Simulation summary

* Mo<sub>2</sub>Nb<sub>2</sub>CN [P3m1]: OFR2 density of states within about 0.2 eV of the Fermi level 0.519 states/eV per atom
* CaAuGa<sub>6</sub> [P4/mmm], at 5 GPa: vdW-DF3-opt2 density of states within about 0.2 eV of the Fermi level 0.248 states/eV per atom
* TiV<sub>2</sub>N [P4/nmm], on the lattice of ZrV2N: PBEsol density of states within about 0.2 eV of the Fermi level 0.849 states/eV per atom, shear modulus (Hill average) 58.14 GPa, Young's modulus (Hill average) 152.5 GPa, elastic constant C11 218.9 GPa, elastic constant C12 69.50 GPa, elastic constant C13 89.78 GPa
* Ti<sub>4</sub>RuCo<sub>4</sub>Ni [P4/mmm], +0.75% biaxial strain in the (001) plane: PBEsol density of states within about 0.2 eV of the Fermi level 0.962 states/eV per atom, energy relative to the unstrained cell 1.413 meV/atom, mean in-plane stress, positive in tension 3.003 GPa
* VRu<sub>5</sub> [Cmmm]: PBEsol density of states within about 0.2 eV of the Fermi level 1.107 states/eV per atom
* HgSnSTe [P4/mmm]: r²SCAN density of states within about 0.2 eV of the Fermi level 0.245 states/eV per atom, mean Fermi velocity 7.878 10⁵ m/s
* MoCo [R-3m]: HSE06 (remark: not the ground state) density of states within about 0.2 eV of the Fermi level 0.520 states/eV per atom, spin polarisation near the Fermi level -2.36 %, largest spin moment on one atom 1.930 μB
* PdPtNi<sub>4</sub>B<sub>2</sub> [Amm2], +0.8% biaxial strain in the (001) plane: optB88-vdW density of states within about 0.2 eV of the Fermi level 0.644 states/eV per atom